Simulation summary

With ωB97X-D3(BJ), we obtain for gaseous Pt(CO)3(NH3)⁺ (doublet, cation of: amminetricarbonylplatinum) a Hirshfeld spin population ρ$_{s}$(NH₃) of 0.08.
With ωB97X-D3(BJ), we obtain for gaseous Zn(OMe) (name: methoxozinc) a Zn–O separation of 1.822 Å.
Calculations on the reaction [C2H5S]* + MoCl5 → Cl* + [C2H5S]MoCl4 at a full inhibitor layer of ethanethiol (bound by EtSH → C2H5S* + ½ H2; 5.9 per nm²) on bare Mo(110) (1.54 nm² cell, gas at 10 Pa) with transition-state theory on rev-vdW-DF2//r2SCAN+rVV10 (remark: not checked against measurements; each molecule is taken to wait as the bound ion; from a constrained structure, not a true saddle; the adsorbed precursor is ionized, so this holds only at about one per cell; the products lie above the transition state; the top may be a constrained point on the way into the layer; with estimated vibrations) yield a lg(r$_{net}$ / s⁻¹) per site, competing pathways excluded, T = 250 °C of -3.3, a lg(r$_{net}$ / s⁻¹) per site, competing pathways excluded, T = 400 °C of 0.2 and a lg(r$_{net}$ / s⁻¹) per site, competing pathways excluded, T = 550 °C of 1.5.
With HSE06-D3(BJ)//r2SCAN+rVV10, we obtain for the reaction O-H* + MoCl5 → O-MoCl4* + HCl at a full inhibitor layer of pivalic acid (bound by tBuCOOH + OH* → C5H9O2* + H2O; 2.8 per nm²) on amorphous SiO$_{2}$ with 4.1 OH/nm² (simulation cell cross-section 1.45 nm²) (remark: not checked against measurements; one patch of a glass that a learned potential made; the slab has a lower form) an E$_{TS}$ relative to the separated reactants of 1.00 eV, an activation barrier relative to the adsorbed state of 1.97 eV, an inhibitor-induced shift in transition-state energy (inhibited minus uninhibited surface, each at its best site) of 1.51 eV, an adsorbed-product state energy with respect to the isolated reactants of -0.70 eV and a ΔE$_{rxn}$ (separated reactants → separated products) of -0.42 eV.
Calculations on Cu substituting for Si at the Σ7 (321)[-111] symmetric tilt grain boundary in diamond-cubic Si (defect charge 0, 1 atom per 1.66 nm² of GB plane) with r2SCAN (remark: not checked against measurements) yield a segregation energy at the preferred site with respect to the substitutional position in bulk Si (negative = exothermic) of -1.28 eV.
Calculations on CH$_{3}$NH(ads) → CH$_{3}$(ads) + NH(ads) on Si-terminated t-MoSi$_{2}$(112) with optB88-vdW//rev-vdW-DF2 (remark: the same calculation in rev-vdW-DF2 missed its lab check) yield a forward activation barrier from the adsorbed reactant of 2.21 eV.
With HISS, we obtain for an interstitially incorporated O$_{2}$ molecule in amorphous indium-gallium oxide (In:Ga molar ratio of 2:1) (at a site next to a void, relaxing in charge state 0 to triplet O$_{2}$ with one O–In bond of 2.62 Å and the other O not bonded to any metal, Fermi level at the CBM, relative to O$_{2}$ gas) (remark: a learned potential made the glass; not checked against measurements, and a related check on crystals missed; without dispersion; one site in one model) a ΔE$_{f}$ (charge 0) of 1.18 eV, a ΔE$_{f}$ (charge -1) of 0.15 eV and a ΔE$_{f}$ (charge -2) of -0.47 eV.
With RPBE//rev-vdW-DF2, we obtain for the dissociation of adsorbed CH$_{2}$CHCH$_{2}$ into adsorbed CH$_{2}$CHCH and H on Ir(111) (remark: not checked against measurements) a Δ$_{r}$E for separately adsorbed species of -0.01 eV.
With rev-vdW-DF2, we obtain for orthorhombic silicon phosphide a shortest P-Si interatomic distance of 2.276 Å and a minimum Si-Si distance of 2.347 Å.
With r2SCAN+rVV10, we obtain for a freestanding (001)-oriented film of θ-phase Al$_{2}$O$_{3}$ (C2/m, 6 cation layers thick) (indexed on a 11.8 × 2.9 × 5.6 Å cell, 2×1 cell, with 1 × (3 O replaced by 2 N) on each face per 34 Å² cell) (remark: not checked against measurements) a d_1,2 (cation layers numbered from the surface, mean of both surfaces) of 2.436 Å, a d_2,3 (cation layers numbered from the surface, mean of both surfaces) of 2.835 Å and a d_3,4 (cation layers numbered from the surface, mean of both surfaces) of 2.605 Å.
Calculations on wz-AlN:Zn,Zr with 16.7% Zn and 16.7% Zr as percentages of all cation sites (film orientation (0001), +1% biaxial strain, Al$_{32}$Zn$_{8}$Zr$_{8}$N$_{48}$ simulation cell, one quasi-random structure) with r2SCAN+rVV10 (remark: this method missed its lab check) yield an electromechanical coupling coefficient k_t² of 15.4 %.
With PBEsol + Landauer transport, we obtain for θ-CuAl$_{2}$ (101)[010] STGB containing Ta substituted for Cu (with 1.08 solute atoms per square nanometre) (remark: the same calculation in r2SCAN missed its lab check on pure metals' clean boundaries; a lower structure of the clean boundary exists; may not be converged) an impurity-induced excess boundary resistance (resistance × area) of 0.206 fΩ m², an area-specific resistance of 0.843 fΩ m², a 1 − T̄ (T̄ = mean electron transmission probability) of 46.0 % and a G/A (Landauer) of 0.5461 ×10¹⁵ S/m².
With PBEsol on rescaled r2SCAN geometries (VASP), we obtain for nitrogen on a phosphorus site at a coherent twin boundary (CTB) on (111) in InP (indium phosphide) (F-43m) (rotational twin, charge state 0) (remark: not checked against measurements) an E$_{seg}$ at the site nearest the fault plane, negative for binding of -0.013 eV.
With r2SCAN+rVV10, we obtain for wurtzite AlN with Sc on 27.1% of the cation sites ((0001) film at 0% biaxial strain, one quasi-random Al35Sc13N48 cell) a mean Al charge state from Bader partitioning, positive for electron loss of 2.50 e, a mean Sc charge state from Bader partitioning, positive for electron loss of 1.88 e and a mean N charge state from Bader partitioning, positive for electron loss of -2.33 e.
Calculations on the gas-phase reaction Mg(acac)2(py) → Mg(acac)2 + pyridine (acac: acetylacetonato, py: pyridine) with ωB97M(2)//PBE0-D3(BJ) (remark: not checked against measurements) yield an enthalpy of bond dissociation at 298 K of 64.4 kJ mol⁻¹.
With rev-vdW-DF2, we obtain for Rh(100) with one Rh atom 1.8 Å below the surface replaced by Hf (remark: this method missed its lab check on pure metals) a substitutional energy of Hf at the Rh site (μ_Hf and μ_Rh from the pure solids) of -2.74 eV and a seg. energy (ref. like site at depth 3.7 Å, negative favors this site) of -0.45 eV.
With PBEsol + non-self-consistent spin-orbit coupling on rescaled r2SCAN geometries, we obtain for a free-standing (001) slab, 0.79 nm thick, of Mo$_{2}$N (dimolybdenum nitride) (I4$_{1}$/amd) (12 atomic layers, 300 K, current along the more conductive in-plane <100> axis) (remark: not checked against measurements) a G$_{ball}$/W (ΔE$_{F}$ = -0.2 eV) of 7.99 G₀/nm, a G$_{ball}$/W (ΔE$_{F}$ = -0.1 eV) of 7.94 G₀/nm, a G$_{ball}$/W (ΔE$_{F}$ = +0.1 eV) of 7.21 G₀/nm and a G$_{ball}$/W (ΔE$_{F}$ = +0.2 eV) of 7.31 G₀/nm.
Calculations on HfO$_{2}$ (Pca2₁) ((111) thin film under +1% biaxial strain) with r2SCAN (remark: not checked against measurements) yield a mean static dielectric constant at fixed strain of 22.6, an out-of-plane static dielectric constant at fixed strain of 21.8, a one third of the trace of the optical dielectric tensor of 4.70, a κ along the long axis a (static, fixed strain) of 19.8, a clamped static relative permittivity along b of 25.0 and a static relative permittivity ε$_{r}$ along the polar c-axis at constant strain of 23.2.
Calculations on C on Si's site next to interstitial H in zinc-blende SiGe (F-43m) (an ordered alloy, charge 0, spin 1/2, about C3v symmetry, nucleus: H with 1 C at 1.11 Å, part of the defect, 2.16 Å from the atom with the most spin) with HSE06 yield a ¹H isotropic hyperfine coupling constant of -23.3 MHz, a ¹H dipolar hyperfine coupling T (A∥ = a$_{iso}$ + 2T) of 17.3 MHz, a Voronoi atomic spin population ρ of 0.132 electrons, a s-orbital spin population in the atom's PAW sphere of -0.005 electrons and a p contribution to the site's PAW-sphere spin magnetisation of 0.009 electrons.
With r2SCAN-D4//ωB97X-D3(BJ), we obtain for the reaction CHF$_{2}$O(g) + e⁻ → CHF$_{2}$(g) + O⁻(g) (parent molecule: difluoromethoxy radical) (remark: not checked against measurements) a thermochemical threshold E$_{th}$(0 K) of 2.82 eV.
With r2SCAN, we obtain for a Zn atom (bonded to 4 O at 1.94 to 2.02 Å) in amorphous In-Ga-Zn-O (In:Ga:Zn = 1:3:2) (non-defective cell, melt-quench realization 4) (remark: such values missed their lab check; a learned potential made the glass; the sign means little, as η is near 1) a ⁶⁷Zn quadrupolar coupling constant C_Q of -14.1 MHz and a quadrupolar asymmetry of 0.91.
With HSE06 (relaxed in HSE06), we obtain for interstitial O$_{2}$ in low-density a-InGaZnO$_{4}$ (4.75 g/cm³) (cavity-adjacent position occupied in the 0 charge state by spin-triplet O$_{2}$, both O atoms uncoordinated by metal, ε$_{F}$ at the CBM, chemical potential taken from O$_{2}$ gas) (remark: a learned potential made the glass; not checked against measurements, and a related check on crystals missed; without dispersion; one site in one model; includes a lasting rearrangement of the glass) a ΔE$_{f}$ (charge -2) of -0.48 eV.
With r2SCAN+rVV10, we obtain for ZrO$_{2}$ in the tetragonal P42/nmc phase with 6.25% silicon substitution on the cation sublattice (polar-phase (001) in-plane lattice, ε$_{∥}$ = -1%, this phase in its lowest-energy epitaxial orientation, single quasirandom Zr$_{30}$Si$_{2}$O$_{64}$ supercell) (remark: the tetragonal cell is distorted, and is tetragonal only on average) a V/N$_{cation}$ of 33.33 Å^3 and a mean in-plane stress (tensile positive) of -2.6 GPa.
Calculations on the reaction BuSH → SH* + C4H9* (BuSH = butanethiol) on bare Cu(111) (0.88 nm² cell, gas at 10 Pa) with transition-state theory on r2SCAN+rVV10 (remark: this method missed its lab check on sticking probabilities; with estimated vibrations) yield a log10 of the prefactor of the reaction from the adsorbed state in s⁻¹ at 250 °C of 13.1 and a log10 of the rate constant from the adsorbed state in s⁻¹ at 250 °C of 4.2.